Calculated properties

PBEsol on HSE06 geometries run on ferroelectric orthorhombic HfO₂, Zr_Hf-Ta_Hf associate, charge 0, spin 1/2, about C1 symmetry, nucleus: O with 3 Hf at 2.12 to 2.24 Å and 1 Ta at 2.13 Å, 2.13 Å from the atom with the most spin (remark: the electron may be partly the host's own) finished: ¹⁷O isotropic hyperfine coupling constant = 1.47 MHz, uniaxial hyperfine constant b of the oxygen-17 nucleus (A∥ = a + 2b) = -4.08 MHz, ¹⁷O quadrupole coupling constant = -1.82 MHz, site spin magnetisation (Voronoi-cell integration) = 0.040 electrons
DFT-HSE06 run on monoclinic ZrO2 [P21/c], Mg on Zr's site next to Ti on Zr's site, charge -1, spin 1/2, about C1 symmetry, nucleus: O with 3 Zr at 2.03 to 2.18 Å, 2.93 Å from the atom with the most spin (remark: this charge is never the stable one) finished: ¹⁷O isotropic hyperfine coupling constant = -3.61 MHz, uniaxial hyperfine constant b of the oxygen-17 nucleus (A∥ = a + 2b) = -4.05 MHz, ¹⁷O quadrupole coupling constant = -0.89 MHz, quadrupolar asymmetry parameter ηQ = 0.53, site spin magnetisation (Voronoi-cell integration) = 0.022 electrons, l = 0 projected spin population in the atom's PAW sphere = 0.001 electrons
DFT-HSE06 run on HfZrO4 [Pc], W on Hf's site next to a vacancy of O, polar orthorhombic phase, Hf and Zr in alternate (001) planes, charge +3, spin 1/2, on the O site with 2 Hf and 2 Zr at a mean 2.19 Å, about C1 symmetry, nucleus: O with 1 W at 1.81 Å, 1 Hf at 2.38 Å and 1 Zr at 2.40 Å, 1.81 Å from the atom with the most spin finished: ¹⁷O isotropic hyperfine coupling constant = 4.12 MHz, uniaxial hyperfine constant b of the oxygen-17 nucleus (A∥ = a + 2b) = -2.25 MHz, site spin magnetisation (Voronoi-cell integration) = -0.010 electrons, l = 0 projected spin population in the atom's PAW sphere = -0.001 electrons, PAW-sphere p spin population of the atom = -0.027 electrons
PBEsol on HSE06 geometries run on α-Al₂O₃, Cuᵢ-C_O associate, charge 0, spin 1/2, about C1 symmetry, nucleus: O with 4 Al at 1.88 to 2.12 Å and 1 Cu at 2.06 Å, 2.06 Å from the atom with the most spin finished: ¹⁷O isotropic hyperfine coupling constant = -33.8 MHz, uniaxial hyperfine constant b of the oxygen-17 nucleus (A∥ = a + 2b) = -8.36 MHz, ¹⁷O quadrupole coupling constant = 1.38 MHz, site spin magnetisation (Voronoi-cell integration) = 0.048 electrons
DD-PBE0 on HSE06 geometries run on HfO₄Si [I4₁/amd], vanadium-on-hafnium substitution, charge -2, spin 3/2, about C2v symmetry, nucleus: O with 1 Si at 1.60 Å, 1 V at 2.12 Å and 1 Hf at 2.16 Å, 2.12 Å from the atom with the most spin, mean of 2 alike finished: ¹⁷O isotropic hyperfine coupling constant = 4.07 MHz, uniaxial hyperfine constant b of the oxygen-17 nucleus (A∥ = a + 2b) = 0.19 MHz, site spin magnetisation (Voronoi-cell integration) = 0.031 electrons
DFT-HSE06 run on rutile GeO₂, V_Ge-As_Ge associate, charge -2, spin 1/2, about C1 symmetry, nucleus: O with 2 Ge at 1.77 Å, 2.78 Å from the atom with the most spin finished: ¹⁷O isotropic hyperfine coupling constant = -5.72 MHz, uniaxial hyperfine constant b of the oxygen-17 nucleus (A∥ = a + 2b) = -2.72 MHz, site spin magnetisation (Voronoi-cell integration) = 0.014 electrons, l = 0 projected spin population in the atom's PAW sphere = 0.001 electrons, PAW-sphere p spin population of the atom = 0.012 electrons
r2SCAN on HSE06 geometries run on rutile O₂Sn [P4₂/mnm], Sc_Sn center, charge +1, spin 1, about C2v symmetry, nucleus: O with 2 Sn at 2.18 Å and 1 Sc at 2.27 Å, with the most spin, mean of 2 alike (remark: in a test radical the isotropic part was over 25% off the all-electron value) finished: ¹⁷O isotropic hyperfine coupling constant = -44.7 MHz, uniaxial hyperfine constant b of the oxygen-17 nucleus (A∥ = a + 2b) = -55.7 MHz
PBEsol on HSE06 geometries run on rocksalt MgO, N_O-N_O associate, charge +2, spin 1, about D2h symmetry, nucleus: O with 6 Mg at 1.91 to 2.17 Å, 3.17 Å from the atom with the most spin, mean of 4 alike finished: ¹⁷O isotropic hyperfine coupling constant = -1.19 MHz, uniaxial hyperfine constant b of the oxygen-17 nucleus (A∥ = a + 2b) = -0.95 MHz, ¹⁷O quadrupole coupling constant = -0.60 MHz, site spin magnetisation (Voronoi-cell integration) = 0.010 electrons
PBEsol on HSE06 geometries run on β-Ga₂O₃, Fe_Ga-F_O associate, charge +1, spin 5/2, on the O site with 3 Ga at a mean 1.91 Å and the Ga site with 6 O at a mean 2.00 Å, about C1 symmetry, nucleus: O with 2 Ga at 1.84 to 1.96 Å and 1 Fe at 1.93 Å, 1.93 Å from the atom with the most spin finished: ¹⁷O isotropic hyperfine coupling constant = -13.6 MHz, uniaxial hyperfine constant b of the oxygen-17 nucleus (A∥ = a + 2b) = -2.03 MHz, ¹⁷O quadrupole coupling constant = 4.03 MHz, site spin magnetisation (Voronoi-cell integration) = 0.193 electrons
DD-PBE0 on HSE06 geometries run on ZrSiO4 [I41/amd], F on O's site next to La on Zr's site, charge -1, spin 1/2, about Cs symmetry, nucleus: O with 1 Si at 1.61 Å and 2 Zr at 2.18 to 2.21 Å, 2.21 Å from the atom with the most spin, mean of 2 alike (remark: this charge is never the stable one) finished: ¹⁷O isotropic hyperfine coupling constant = 5.76 MHz, uniaxial hyperfine constant b of the oxygen-17 nucleus (A∥ = a + 2b) = -2.07 MHz, ¹⁷O quadrupole coupling constant = -2.74 MHz, site spin magnetisation (Voronoi-cell integration) = 0.043 electrons
DFT-HSE06 run on c-In₂O₃, Mo_In-Ga_In associate, charge +1, spin 1, on the In site with 6 O at a mean 2.18 Å and the In site with 6 O at a mean 2.19 Å, about C1 symmetry, nucleus: O with 1 Mo at 2.00 Å, 1 Ga at 2.24 Å and 2 In at 2.24 to 2.27 Å, 2.0 Å from the atom with the most spin finished: ¹⁷O isotropic hyperfine coupling constant = 1.29 MHz, uniaxial hyperfine constant b of the oxygen-17 nucleus (A∥ = a + 2b) = -3.14 MHz, site spin magnetisation (Voronoi-cell integration) = 0.040 electrons, PAW-sphere p spin population of the atom = 0.002 electrons
r2SCAN on HSE06 geometries run on α-quartz SiO2 [P3221], N on O's site next to interstitial Na, charge -1, spin 1/2, about C1 symmetry, nucleus: O with 2 Si at 1.59 to 1.76 Å and 1 Na at 2.27 Å, 1.76 Å from the atom with the most spin (remark: this charge is never the stable one; in a test radical the isotropic part was over 25% off the all-electron value) finished: ¹⁷O isotropic hyperfine coupling constant = -172 MHz, uniaxial hyperfine constant b of the oxygen-17 nucleus (A∥ = a + 2b) = -16.1 MHz
PBEsol on HSE06 geometries run on hexagonal La₂O₃, Si_La-Ge_La associate, charge +1, spin 1/2, about C1 symmetry, nucleus: O with 5 La at 2.42 to 2.81 Å, 3.3 Å from the atom with the most spin, mean of 2 alike (remark: this charge is never the stable one) finished: ¹⁷O isotropic hyperfine coupling constant = -8.84 MHz, uniaxial hyperfine constant b of the oxygen-17 nucleus (A∥ = a + 2b) = -4.42 MHz, ¹⁷O quadrupole coupling constant = 1.06 MHz, site spin magnetisation (Voronoi-cell integration) = 0.036 electrons
r2SCAN on HSE06 geometries run on cubic Y2O3 [Ia-3], Sn on Y's site, charge 0, spin 1/2, on the Y site with 6 O at a mean 2.28 Å, about S6 symmetry, nucleus: O with 3 Y at 2.26 to 2.33 Å and 1 Sn at 2.27 Å, 2.27 Å from the atom with the most spin, mean of 6 alike (remark: this charge is never the stable one; in a test radical the isotropic part was over 25% off the all-electron value) finished: ¹⁷O isotropic hyperfine coupling constant = -74.3 MHz, uniaxial hyperfine constant b of the oxygen-17 nucleus (A∥ = a + 2b) = -10.6 MHz